Crystal & Space group & Theory & Average effective mass of holes [m_e] \\
\hline
InPbF$_7$ & P$\bar{1}$, triclinic & r2SCAN+rVV10, averaged at 300 K & 29.64 \\